[r²SCAN] Pd2Sr3As2 (C2/m): ρ_calc = 4.85 g/cm3, cohesion energy = 3.62 eV per atom, DOS at the Fermi level = 0.27 per eV per atom
[r²SCAN] CuLaSe2 (P21/c): ρ_calc = 6.42 g/cm3, ΔE vs. competing phases = -17 meV per atom, cohesion energy = 4.77 eV per atom [measured: density = 6.65 g/cm³ (monoclinic, X-ray)]
[r²SCAN] Ga5NiPa (P4/mmm): mean atomic volume = 17 A^3/atom
[r²SCAN+U] V2MnO7 (C2): max. atomic moment = 2.52 μB, μ_0M_s = 0.00 T, energy gain of the FM state over the most stable alternative spin configuration = -2 meV per magnetic atom